PBEsol+D3 run on chalcopyrite InCuTe2 (110) surface, 4.5 Å slab finished: conduction band minimum below the vacuum level = 3.73 eV
GGA-PBE run on ordered W0.5Mo0.5Te2, isolated sheet finished: conduction band minimum below the vacuum level = 3.71 eV
HSE06@PBE run on ordered NaCl0.5Br0.5 (11-20) surface (R-3m), 8.0 Å slab finished: conduction band minimum below the vacuum level = 1.75 eV
PBE0@PBE run on monoclinic ZrO2 (010) surface, 10.5 Å slab finished: conduction band minimum below the vacuum level = 0.98 eV [experimental value: ZrO2 (phase not stated): electron affinity = 2.07 eV]
SCAN run on ordered Cs0.5Na0.5Cl (11-20) surface (R-3m), 8.9 Å slab finished: conduction band minimum below the vacuum level = 1.06 eV
PBE+D3 run on 2H-SiC (P63mc), (10-10) surface, 13.3 Å film, hydrogen-capped finished: conduction band minimum below the vacuum level = 2.35 eV
PBEsol+D3(BJ) run on AlBAs2 (R3m), (11-20) surface, 9.3 Å film finished: conduction band minimum below the vacuum level = 4.43 eV
GGA-PBE run on α-PbMgNa2 (10-10) surface, 4.5 Å slab finished: conduction band minimum below the vacuum level = 2.50 eV
r²SCAN run on Ga2NP (11-20) surface (P3m1), 5.3 Å slab finished: conduction band minimum below the vacuum level = 4.25 eV
GGA-PBE run on wurtzite ZnSe (10-10) surface, 6.9 Å slab finished: conduction band minimum below the vacuum level = 3.71 eV [experimental value: ZnSe (F-43m): electron affinity = 4.09 eV (300 K)]
GGA-PBE run on GaPO4 (I-4), (100) surface, 4.9 Å film finished: conduction band minimum below the vacuum level = 5.12 eV
rev-vdW-DF2 run on ordered GeS0.5Se0.25Te0.25 (Pm), isolated sheet, 1L finished: conduction band minimum below the vacuum level = 3.51 eV
HSE06@PBE run on BiSbTe2Se (R3m), sheet, 2 layers (remark: doubtful) finished: conduction band minimum below the vacuum level = 4.85 eV
LDA run on Ge2BiSbTe5 (010) surface (Cm), 12.1 Å slab finished: conduction band minimum below the vacuum level = 4.26 eV
r²SCAN run on fluorite CaF2 (111) surface, 15.7 Å slab finished: conduction band minimum below the vacuum level = 0.85 eV
GGA-PBEsol run on ordered Mg0.5Zn0.5O (10-10) surface (R-3m), 5.2 Å slab finished: conduction band minimum below the vacuum level = 3.39 eV
r²SCAN run on YSc2N3 (yttrium scandium nitride) (Immm), (001) facet, 19.5 Å slab finished: conduction band minimum below the vacuum level = 3.48 eV
revTPSS run on BaZnOS (Cmcm), (100) surface, 9.8 Å film finished: conduction band minimum below the vacuum level = 2.28 eV
revPBE+D3(BJ) run on CdO (cadmium oxide), (001) thin film, t ≈ 12 Å, outermost Cd atoms replaced with Sr finished: conduction band minimum below the vacuum level = 2.21 eV
PW91 run on LiAlBr4 (lithium aluminum bromide) (Cmmm), (100) facet, 12.6 Å slab finished: conduction band minimum below the vacuum level = 5.62 eV
GGA-PBEsol run on InGaTe2, neutral Te vacancy (next to 3 Ga) in a sheet, 36-atom cell finished: conduction band minimum below the vacuum level = 4.73 eV
GGA-PBE run on GeSb2S2Te2, isolated sheet (remark: doubtful) finished: conduction band minimum below the vacuum level = 5.02 eV
HSE06@PBE run on InGa2As3 (indium gallium arsenide) (Imm2), (100) facet, 8.1 Å slab finished: conduction band minimum below the vacuum level = 3.64 eV
PBE0@PBE run on WSSe (P-3m1), isolated sheet, 1L (remark: doubtful) finished: conduction band minimum below the vacuum level = 2.64 eV